First-principles data

r2SCAN+rVV10//PBE0-D3(BJ) run on gas-phase reaction CH3CH(CH3)NCHCHO → CH3C(CH3)NCHCHO + H (remark: not checked against measurements) finished: Δ_rH(298 K) = 289.7 kJ/mol
r2SCAN-D4//ωB97X-D3(BJ) run on gas-phase reaction Si(CH3)2(N(CH3)2)2 + cyclo[NHSiH2NHSiH2] → Si(CH3)2(N(CH3)2)(cyclo[NSiH2NHSiH2]) + HN(CH3)2, second reactant: a molecular model of a silazane ring of two Si; surface modeled: silicon nitride (remark: not checked against measurements; a structure keeps a stray imaginary mode) finished: Δ_rH(298 K) = -28.2 kJ/mol